First-principles data

r2SCAN+U run on triclinic barium calcium titanium oxide (Ba7CaTi20O36) (P1) finished: magnetic moment per atom = 0.1 μB per atom